Simulation summary

## (10-10) hexagonal KAg2 surface (space group P63/mmc, no. 194), 5.0-Å-thick slab
HSE06 results
WF: 2.49 eV